{"compound": "NaLiAg4Cl6", "space_group": "No. 65", "method": "HSE06", "remark": "doubtful: it includes the strain energy of another functional's geometry", "enthalpy of mixing ΔH_mix from the I4/mmm end members NaAg2Cl3 and LiAg2Cl3 [meV per atom]": 1.016}